When a P atom (in Cl2P; bonded to 2 Cl, and to Si of the surface) of reacted PCl3 (split into Cl2P (on Si) and Cl (on Si)) on Si(100)-(2×1):H,OH with one of each on every dimer and all OH along the same edge of the row (adsorbed at a surface density of 0.85 × 10¹⁴ per cm²) is calculated with PBEsol ΔSCF on r²SCAN+rVV10 geometries (remark: not checked against measurements; the surface is metastable, as it has a lower form; other products may be lower; less sure, as electrons probably drifted into a level that the hole pulls down), the ΔE$_{B}$(P 2p3/2) relative to P bound to 3 Cl in PCl$_{3}$(g) is -3.77 eV.
When an O atom (neighbours Zn at 1.98 Å (which has 4 O), Zn at 2.00 Å (5 O), Zn at 2.08 Å (4 O), In at 2.18 Å (5 O); 2.71 Å from the defect) at an O vacancy (charge +2; the missing O was bonded to 2 In and 1 Zn; nearest metals Zn at 2.3 Å, In at 2.3 Å, In at 2.8 Å, In at 3.1 Å and In at 3.2 Å) in amorphous In-Ga-Zn oxide (In:Ga:Zn = 2:1:3) is calculated with LAK ΔSCF on r²SCAN geometries (remark: not checked against measurements; a learned potential made the glass; without the cell's charged background, about 0.2 eV higher per unit of positive charge), the O 1s binding energy relative to the average for oxygen in the defect-free film is -0.20 eV.
When an O atom (bonded to 3 Ga at 1.86 to 1.89 Å) in amorphous In-Ga-Zn oxide (In:Ga:Zn = 1:2:1) (defect-free, quenched sample 5) is calculated with LAK on r²SCAN geometries (remark: such values missed their lab check; a learned potential made the glass), the ¹⁷O quadrupole coupling C_Q (eQV_zz/h) is 5.28 MHz.
When the Si–C complex (SiHf–CO) in HfO$_{4}$Zr in Pc, no. 7 (polar orthorhombic phase, Hf and Zr in alternate (001) planes, charge +1, spin 1/2, on the O site with 2 Hf and 1 Zr at a mean 2.11 Å, about C1 symmetry, nucleus: Zr with 7 O at 2.09 to 2.26 Å, 3.12 Å from the atom with the most spin) is calculated with r²SCAN on HSE06 geometries (remark: the isotropic part is numerically unsure by about 3 MHz; the isotropic part lacks core polarization; in a test radical the isotropic part was over 25% off the all-electron value), the a$_{iso}$(⁹¹Zr) is -12.8 MHz.
When a surface Ru atom (bonded to O and 9 Ru, and to N of the adsorbate; 1.1 Å below the adsorbate-free surface's top heavy atom; one of 2 alike) beside intact adsorbed NH on O-precovered Ru(0001) (0.25 ML, hcp sites, 2×2) (adsorbed at a surface density of 0.99 × 10¹⁴ per cm²) is calculated with RPBE ΔSCF on r²SCAN+rVV10 geometries, the Ru 3d5/2 binding energy (referenced to the Fermi level, calibrated to one measured line) is 280.26 eV and the ΔBE(Ru 3d5/2) vs. the substrate peak is 0.27 eV.
When an In atom (bonded to 5 O at 2.15 to 2.27 Å) in non-crystalline In–Ga–Zn oxide with [In]:[Ga]:[Zn] = 2:1:2 (melt-quench model no. 6, without defects) is calculated with LAK on r²SCAN geometries (remark: such values missed their lab check, which had only other elements; a learned potential made the glass), the quadrupole coupling constant C_Q of ¹¹⁵In is 193 MHz.
When an O atom (neighbours Zn at 1.97 Å (which has 4 O), Zn at 2.07 Å (5 O), In at 2.08 Å (5 O), In at 2.29 Å (5 O); 2.93 Å from the defect) at an O vacancy (charge 0; the missing O was bonded to 1 In and 3 Zn; nearest metals Zn at 1.7 Å, Zn at 1.8 Å, In at 2.2 Å, Zn at 2.7 Å and In at 3.0 Å) in amorphous In-Zn oxide (In:Zn = 1:2) (1 eV broadening, energy scale calibrated to ZnO's measured peak) is calculated with LAK with a full core hole on r²SCAN geometries (remark: such values missed their lab check; a learned potential made the glass; it may ionize in a larger cell; includes a lasting rearrangement of the glass), the onset energy of the oxygen K-edge NEXAFS spectrum at the 0.25 Mb level is 530.84 eV, the spectral centroid E$_{c}$ of the oxygen K-edge absorption in the range 528 to 548 eV is 538.21 eV, the O K-edge NEXAFS peak position (1st of 2) is 532.1 eV and the energy of the 2nd of 2 peaks in the O K-edge XANES is 537.4 eV.
When the reaction Si-N + HBr → Si-Br + H-N of one molecule with one Si-N bond in Si$_{52}$N$_{56}$H$_{16}$ supercell representing Si-rich amorphous SiN:H with 13 at% H (at one 1.74 Å bond picked for a low transition state and for a low product, with the attacked Si bonded to 2 N and 2 Si, and the leaving N to 1 H and 2 Si at angles of 113° and 138° to the bond) is calculated with rev-vdW-DF2 on r²SCAN+rVV10 geometries (remark: barely checked against measurements; the glass is a bond-switching model; probably about 0.2 eV too low, to judge by coupled cluster on molecules; the attacked bond doesn't fully break), the TS energy (relative to the isolated molecule and bare glass) is -0.10 eV and the ΔE‡ relative to the molecule's lowest minimum beside the bond is 0.21 eV.
We ran r²SCAN+rVV10 on the band of the bend of OH bonded to Ga and Hf (the lower in wavenumber of 2 such; one mode per cell) at the reacting site after the step O-HfCl3* + H2O → O-HfCl2(OH)* + HCl (earlier: HfCl4 binds at O-H and loses Cl as HCl) on a-InGaZnO$_{4}$ (6.9 OH/nm²) (cell covering 1.2 square nanometres) (remark: such values missed their lab check in r2SCAN+rVV10; one small patch, and a learned potential made the glass; other bonds also changed, which the equation doesn't show; the product may have lower forms) and found that its harmonic vibrational wavenumber ν̃ is 695 cm-1 and its harmonic vibrational frequency upon H-to-D isotopic substitution is 509 cm-1.
When a C atom (in CHF2; bonded to H and 2 F, and to O of the surface) of reacted CF2 (turned into CHF2 (with H from the slab, on O)) on (0001) surface of 4H-SiC with every top-layer Si atom terminated by a single OH (adsorbed at a surface density of 1.02 × 10¹⁴ per cm²) is calculated with HSE06 ΔSCF on r²SCAN+rVV10 geometries (remark: an idealized termination; other products may be lower), the C 1s core ionization energy (relative to the vacuum level of the surface with no adsorbate, calibrated using one experimental peak) is 295.97 eV and the ΔBE(C 1s) vs. the substrate peak is 8.12 eV.
We ran r²SCAN-D4//ωB97X-D3(BJ) on an intermediate of the gas-phase oxidative addition Cu(hfac) + SiH2Cl2 → Cu(SiH2Cl)(hfac)Cl (singlet, with both the old and the new bonds; hfac: hexafluoroacetylacetonate) (remark: not checked against measurements) and found that its relative enthalpy ΔH at 298 K (isolated reactants taken as zero) is -84.5 kJ/mol.
We ran r²SCAN on HSE06 geometries on F on O's site next to Sc on Hf's site in HfO2 in Pca21 (charge -1, spin 1/2, on the O site with 3 Hf at a mean 2.10 Å, about C1 symmetry, nucleus: Sc with 6 O at 2.11 to 2.36 Å and 1 F at 2.14 Å, part of the defect, 3.89 Å from the atom with the most spin) (remark: this charge is never the stable one; the electron may be partly the host's own) and found that its spin density integrated over the atom's Voronoi cell is 0.009 electrons.
When a shorted capacitor of polar (Pca21) Hf0.5Zr0.5O2 (001) between O-ended RuO2(100) electrodes (8 cation planes thick, ordered alloy, rutile RuO2 strained to fit the film, abrupt single-domain model, polarization counted from cubic fluorite, with 1/2 O added for each outermost cation at its top interface, polarized toward the top interface, at the interface that the polarization points away from) is calculated with r²SCAN+rVV10 (remark: not checked against measurements), the 2D density of Hf(film)···Ru(electrode) close contacts is 6.3 per nm², the shortest contact distance between film Hf and electrode Ru atoms is 3.09 Å and the avg. contact length, film Hf to electrode Ru is 3.25 Å.
When an In atom (bonded to 6 O; 2.35 Å from the defect) at interstitial H (charge +1; as a hydroxyl; nearest metals In at 2.4 Å, In at 2.6 Å, In at 2.7 Å, Ga at 2.8 Å and Ga at 2.8 Å) in amorphous In-Ga-Zn oxide (In:Ga:Zn = 4:1:1) is calculated with LAK on r²SCAN geometries (remark: such values missed their lab check, which had only other elements; a learned potential made the glass; includes a lasting rearrangement of the glass), the quadrupole coupling constant C_Q of ¹¹⁵In is -202 MHz.
When the aqueous cleavage of the Mo-O bond of MoO2(OH)-OMoO2OH (a cluster model of MoO3) by F⁻ (no further explicit waters, etchant at 1 mol/L, a path on which the metal first binds the new group) is calculated with r²SCAN-D4/SMD//B3LYP-D4 (remark: this method missed its lab check; the vibrations don't confirm a saddle; the metal has fewer neighbors than in many solids, so may react far more easily than its film; the metal may hold too few waters; with so few waters the barrier may be far off; ωB97M-V's barriers on metals are below measured ones; forms with a further bridge, which can be much lower, were left out), the effective activation Gibbs energy at 25 °C (maximum rise above the lowest preceding minimum, reactants included) is 19.5 kJ/mol and the lg(k/s⁻¹) per bond from Eyring theory at 25 °C and c(etchant) = 1 mol/L is 9.4.
We ran rev-vdW-DF2 on an ordered monolayer of the amine C6H7N (R-NH2 → RNH2*, R = phenyl) on bare Ni(111) (remark: not checked against measurements; a small difference, which magnifies errors) and found that its reaction energy ΔE$_{r}$ per molecule inserted into the monolayer (from 3.21 to 3.85 molecules/nm², negative if downhill) is -0.8 eV and its reaction energy ΔE$_{r}$ per molecule inserted into the monolayer (from 3.85 to 4.81 molecules/nm², negative if downhill) is 0.1 eV.